Q: What does HSE06 on r2SCAN geometries give for an O atom (bonded to 2 In and 1 Zn; 2.99 Å from the defect) at an O vacancy holding one H (charge +1; as H on metal; the missing O was bonded to 1 In, 1 Ga and 2 Zn; nearest metals Ga at 1.9 Å, Zn at 2.1 Å, Zn at 2.5 Å, In at 2.6 Å and Ga at 3.5 Å) in amorphous phase of InGaZnO4 (3 K/ps quench) (remark: such values missed their lab check; a learned potential made the glass)?
A: The quadrupole coupling C_Q of ¹⁷O is 5.82 MHz.